hexagonal TlBH4 (space group P63mc)
functional: r²SCAN
density: 4.65 g/cm³
energy above competing phases: 16 meV/atom
cohesive energy: 3.01 eV/atom